Computed values

HSE06+D3(BJ) predicts that a sheet of HfSnPtSe6 in R3 (3 layers) has a theoretical band-gap energy of 1.53 eV.
HSE12s gives the (100) surface of FePdNi3 in P-1 (8.2 Å film) a theoretical band-gap energy of 0.00 eV.